Simulation summary

hybrid DFT (HSE06) run on tetragonal In₃AlP₄ [I-42m], temperature: 300, grain: 20 finished: HSE06 κph(300 K) along the crystallographic c axis from the Peierls–Boltzmann equation = 36.72 W m-1 K-1
hybrid DFT (HSE06) run on CdZn2Te3 [Cc], temperature: 300 finished: HSE06 κph(300 K) along the crystallographic c axis from the Peierls–Boltzmann equation = 6.50 W m-1 K-1